Simulation summary

(101) face of α-cristobalite (SiO2) bearing 4.9 silicon–hydrogen bonds per square nanometer, reaction Si-H* + SiMe3(NMe2) → Si-NMe2* + SiHMe3 (SiMe3(NMe2) = (dimethylamino)trimethylsilane), 1.63 nm² supercell, gas pressure 10 Pa; transition-state theory on HSE06-D3(BJ)//r2SCAN+rVV10 (remark: r2SCAN+rVV10 missed its lab check on sticking probabilities); base-10 logarithm of the per-site net rate in s⁻¹ at 150 °C, assuming no competing reactions -14.9; base-10 logarithm of the per-site net rate in s⁻¹ at 250 °C, assuming no competing reactions -12.6; base-10 logarithm of the per-site net rate in s⁻¹ at 350 °C, assuming no competing reactions -11.0; base-10 logarithm of the per-site net rate in s⁻¹ at 450 °C, assuming no competing reactions -9.9
a-TiO2 (4.1 OH/nm²), reaction O-H* + MoO2Cl2 → O-MoO2Cl* + HCl at a full inhibitor layer of aniline (bound by aniline + OH* → C6H6N* + H2O; 2.7 per nm²), less one molecule per cell,, 1.46 nm² supercell, gas pressure 10 Pa; transition-state theory on optB88-vdW//r2SCAN+rVV10 (remark: not checked against measurements; one patch of a glass that a learned potential made; with estimated vibrations); base-10 logarithm of the per-site net rate in s⁻¹ at 250 °C, assuming no competing reactions 3.8; base-10 logarithm of the per-site net rate in s⁻¹ at 400 °C, assuming no competing reactions 3.2; base-10 logarithm of the per-site net rate in s⁻¹ at 550 °C, assuming no competing reactions 2.5
clean (110) surface of molybdenum, reaction Mo(PhEt)2 → Mo(PhEt)* + PhEt* (Mo(PhEt)2 = bis(ethylbenzene)molybdenum) at a full inhibitor layer of butylphosphonic acid (bound by BuPO3H2 → PC4H10O3* + ½ H2; 5.9 per nm²), less one molecule per cell,, 1.54 nm² supercell, gas pressure 10 Pa; transition-state theory on rev-vdW-DF2//r2SCAN+rVV10 (remark: not checked against measurements; a structure isn't fully relaxed; a surface atom is drawn up, over an unknown barrier; from a constrained structure, not a true saddle; its electronic state is in doubt; the final products' energy is unknown; the inhibitors move aside, over an unknown barrier; the reference layer relaxed to a lower form; with estimated vibrations); base-10 logarithm of the per-site net rate in s⁻¹ at 150 °C, assuming no competing reactions -101.6; base-10 logarithm of the per-site net rate in s⁻¹ at 250 °C, assuming no competing reactions -82.4; base-10 logarithm of the per-site net rate in s⁻¹ at 350 °C, assuming no competing reactions -69.3
a-HfO2 (6.7 OH/nm²), reaction O-H* + HfCp2Cl2 → O-Hf(C5H5)Cl2* + CpH (HfCp2Cl2 = dichlorobis(cyclopentadienyl)hafnium) at a full inhibitor layer of aniline (bound by aniline + OH* → C6H6N* + H2O; 4.2 per nm²), 1.19 nm² supercell, gas pressure 10 Pa; transition-state theory on HSE06-D3(BJ)//r2SCAN+rVV10 (remark: not checked against measurements; from a constrained structure, not a true saddle; one patch of a glass that a learned potential made; the final products' energy is unknown; with estimated vibrations); base-10 logarithm of the per-site net rate in s⁻¹ at 150 °C, assuming no competing reactions -63.6; base-10 logarithm of the per-site net rate in s⁻¹ at 250 °C, assuming no competing reactions -51.9; base-10 logarithm of the per-site net rate in s⁻¹ at 350 °C, assuming no competing reactions -43.9
amorphous Al2O3 with 7.2 OH per nm², reaction butanal → C4H7O* + H* (as an enolate), 1.11 nm² cell, gas at 10 Pa; transition-state theory on rev-vdW-DF2//r2SCAN+rVV10 (remark: this method missed its lab check on sticking probabilities; a by-product's leaving isn't counted; includes a surface proton's move; one patch of a glass that a learned potential made; the product can fall back, so it assumes a further step that takes 1 s; the slab has a lower form; with estimated vibrations); base-10 logarithm of the per-site net rate in s⁻¹ at 150 °C, assuming no competing reactions -14.2; base-10 logarithm of the per-site net rate in s⁻¹ at 250 °C, assuming no competing reactions -14.3; base-10 logarithm of the per-site net rate in s⁻¹ at 350 °C, assuming no competing reactions -14.4; base-10 logarithm of the per-site net rate in s⁻¹ at 450 °C, assuming no competing reactions -14.5
clean (110) surface of tungsten, reaction MoCl5 → MoCl4* + Cl* at a full inhibitor layer of N,N-dimethylaniline (bound by PhNMe2 → C8H10N* + ½ H2; 2.0 per nm²), less one molecule per cell,, 1.48 nm² supercell, gas pressure 10 Pa; transition-state theory on rev-vdW-DF2//r2SCAN+rVV10 (remark: not checked against measurements; the product can fall back, so it assumes a further step that takes 1 s; with estimated vibrations); base-10 logarithm of the per-site net rate in s⁻¹ at 250 °C, assuming no competing reactions -0.9; base-10 logarithm of the per-site net rate in s⁻¹ at 400 °C, assuming no competing reactions -0.5; base-10 logarithm of the per-site net rate in s⁻¹ at 550 °C, assuming no competing reactions -0.2
amorphous Si2N2O with 1.7 NH2, 3.4 OH and 3.4 NH per nm², reaction N-H* + SiHCl3 → N-SiHCl2* + HCl, 1.18 nm² cell, gas at 10 Pa; transition-state theory on optB88-vdW//r2SCAN+rVV10 (remark: r2SCAN+rVV10 missed its lab check on sticking probabilities; includes a surface proton's move; its edge-sharing tetrahedra may be unusually reactive; one patch of a glass that a learned potential made; the product isn't quite the equation's; the slab has a lower form; with estimated vibrations); base-10 logarithm of the per-site net rate in s⁻¹ at 150 °C, assuming no competing reactions -0.5; base-10 logarithm of the per-site net rate in s⁻¹ at 250 °C, assuming no competing reactions -0.5; base-10 logarithm of the per-site net rate in s⁻¹ at 350 °C, assuming no competing reactions -0.5; base-10 logarithm of the per-site net rate in s⁻¹ at 450 °C, assuming no competing reactions -0.5
Cu2O(100) with 5.6 bridging OH per nm² (a model of copper's native oxide), reaction O-H* + Ti(NMe2)4 → O-Ti(NMe2)3* + HNMe2 (Ti(NMe2)4 = tetrakis(dimethylamido)titanium), 1.43 nm² cell, gas at 10 Pa; transition-state theory on optB88-vdW//r2SCAN+rVV10 (remark: r2SCAN+rVV10 missed its lab check on sticking probabilities); base-10 logarithm of the per-site net rate in s⁻¹ at 150 °C, assuming no competing reactions 4.2; base-10 logarithm of the per-site net rate in s⁻¹ at 250 °C, assuming no competing reactions 4.1; base-10 logarithm of the per-site net rate in s⁻¹ at 350 °C, assuming no competing reactions 3.3; base-10 logarithm of the per-site net rate in s⁻¹ at 450 °C, assuming no competing reactions 2.3
a-Si3N4 with 4.3 NH2/nm² and 4.3 NH/nm², reaction N-H* + WCl5 → N-WCl4* + HCl at a full inhibitor layer of acetic acid (bound by AcOH + NH2* → C2H3O2* + NH3; 4.3 per nm²), less one molecule per cell,, 1.16 nm² supercell, gas pressure 10 Pa; transition-state theory on rev-vdW-DF2//r2SCAN+rVV10 (remark: not checked against measurements; an unconfirmed saddle; its edge-sharing tetrahedra may be unusually reactive; one patch of a glass that a learned potential made; the slab has a lower form; with estimated vibrations); base-10 logarithm of the per-site net rate in s⁻¹ at 250 °C, assuming no competing reactions -4.4; base-10 logarithm of the per-site net rate in s⁻¹ at 400 °C, assuming no competing reactions -3.7; base-10 logarithm of the per-site net rate in s⁻¹ at 550 °C, assuming no competing reactions -3.2
clean (0001) surface of cobalt, reaction Ru(tmm)(CO)3 → C7H5O3Ru* + H* (by C-H scission; Ru(tmm)(CO)3 = tricarbonyl(trimethylenemethane)ruthenium) at a full inhibitor layer of aniline (bound by aniline → C6H6N* + ½ H2; 2.0 per nm²), 1.47 nm² supercell, gas pressure 10 Pa; transition-state theory on rev-vdW-DF2//r2SCAN+rVV10 (remark: not checked against measurements; from a constrained structure, not a true saddle; the inhibitors move aside, over an unknown barrier; the top may be a constrained point on the way into the layer; with estimated vibrations); base-10 logarithm of the per-site net rate in s⁻¹ at 150 °C, assuming no competing reactions -5.1; base-10 logarithm of the per-site net rate in s⁻¹ at 250 °C, assuming no competing reactions -4.4; base-10 logarithm of the per-site net rate in s⁻¹ at 350 °C, assuming no competing reactions -3.9
H-covered Si0.5Ge0.5(100)-(2×1) in which both atoms of every dimer carry one H each, reaction BuSH → SBu* + H* (by S-H scission, opening one of the surface's Si-Ge bonds; BuSH = butanethiol), 1.22 nm² supercell, gas pressure 10 Pa; transition-state theory on rev-vdW-DF2//r2SCAN+rVV10 (remark: this method missed its lab check on sticking probabilities; a higher saddle may lie on the way; one random arrangement of the alloy; the product can fall back, so it assumes a further step that takes 1 s; the saddle covers only part of the step); base-10 logarithm of the per-site net rate in s⁻¹ at 150 °C, assuming no competing reactions -9.5; base-10 logarithm of the per-site net rate in s⁻¹ at 250 °C, assuming no competing reactions -8.1; base-10 logarithm of the per-site net rate in s⁻¹ at 350 °C, assuming no competing reactions -8.6; base-10 logarithm of the per-site net rate in s⁻¹ at 450 °C, assuming no competing reactions -9.2
AlN(0001) surface terminated by NH2 on three quarters of the top Al and by NH3 on the remaining quarter, reaction Ru(chd)(CO)3 → Ru(chd)(CO)2* + CO (Ru(chd)(CO)3 = tricarbonyl(1,3-cyclohexadiene)ruthenium), 1.00 nm² supercell, gas pressure 10 Pa; transition-state theory on r2SCAN+rVV10 (remark: this method missed its lab check on sticking probabilities; the polar slab has an unscreened field); base-10 logarithm of the per-site net rate in s⁻¹ at 150 °C, assuming no competing reactions -18.8; base-10 logarithm of the per-site net rate in s⁻¹ at 250 °C, assuming no competing reactions -15.3; base-10 logarithm of the per-site net rate in s⁻¹ at 350 °C, assuming no competing reactions -12.8; base-10 logarithm of the per-site net rate in s⁻¹ at 450 °C, assuming no competing reactions -11.1
clean (0001) surface of ruthenium, reaction [C2H5O]* + HfI4 → I* + [C2H5O]HfI3 at a full inhibitor layer of ethanol (bound by EtOH → C2H5O* + ½ H2; 5.7 per nm²), 1.57 nm² supercell, gas pressure 10 Pa; transition-state theory on optB88-vdW//r2SCAN+rVV10 (remark: not checked against measurements; a lower path may exist; from a constrained structure, not a true saddle; the separated products may be too high; the top may be a constrained point on the way into the layer; with estimated vibrations); base-10 logarithm of the per-site net rate in s⁻¹ at 150 °C, assuming no competing reactions -7.5; base-10 logarithm of the per-site net rate in s⁻¹ at 250 °C, assuming no competing reactions -6.3; base-10 logarithm of the per-site net rate in s⁻¹ at 350 °C, assuming no competing reactions -5.4
clean (111) surface of copper, reaction [C6H4N3]* + Ru(tmm)(CO)3 → [C6H4N3]Ru(tmm)(CO)2* + CO (Ru(tmm)(CO)3 = tricarbonyl(trimethylenemethane)ruthenium) at a full inhibitor layer of benzotriazole (bound by benzotriazole → C6H4N3* + ½ H2; 4.7 per nm²), 1.48 nm² supercell, gas pressure 10 Pa; transition-state theory on r2SCAN+rVV10 (remark: not checked against measurements; from a constrained structure, not a true saddle; the final products' energy is unknown; with estimated vibrations); base-10 logarithm of the per-site net rate in s⁻¹ at 150 °C, assuming no competing reactions -47.9; base-10 logarithm of the per-site net rate in s⁻¹ at 250 °C, assuming no competing reactions -38.8; base-10 logarithm of the per-site net rate in s⁻¹ at 350 °C, assuming no competing reactions -32.7
clean C54-TiSi2(001) surface, reaction [C6H6N]* + Ru(tmm)(CO)3 → [C6H6N]Ru(tmm)(CO)2* + CO (Ru(tmm)(CO)3 = tricarbonyl(trimethylenemethane)ruthenium) at a full inhibitor layer of aniline (bound by aniline → C6H6N* + H*; 4.5 per nm²), 1.57 nm² supercell, gas pressure 10 Pa; transition-state theory on rev-vdW-DF2//r2SCAN+rVV10 (remark: not checked against measurements; from a constrained structure, not a true saddle; the final products' energy is unknown; the slab has a lower form; with estimated vibrations); base-10 logarithm of the per-site net rate in s⁻¹ at 150 °C, assuming no competing reactions -76.3; base-10 logarithm of the per-site net rate in s⁻¹ at 250 °C, assuming no competing reactions -62.1; base-10 logarithm of the per-site net rate in s⁻¹ at 350 °C, assuming no competing reactions -52.5
hydroxylated m-ZrO2(-111) with 4.5 bridging OH/nm², reaction Ru(dmbd)(CO)3 → RuC9H10O3* (in which its C bonds to the surface's O; Ru(dmbd)(CO)3 = tricarbonyl(2,3-dimethylbutadiene)ruthenium), 1.33 nm² supercell, gas pressure 10 Pa; transition-state theory on rev-vdW-DF2//r2SCAN+rVV10 (remark: this method missed its lab check on sticking probabilities; the product can fall back, so it assumes a further step that takes 1 s; with estimated vibrations); base-10 logarithm of the per-site net rate in s⁻¹ at 150 °C, assuming no competing reactions -11.5; base-10 logarithm of the per-site net rate in s⁻¹ at 250 °C, assuming no competing reactions -12.4; base-10 logarithm of the per-site net rate in s⁻¹ at 350 °C, assuming no competing reactions -13.0; base-10 logarithm of the per-site net rate in s⁻¹ at 450 °C, assuming no competing reactions -13.5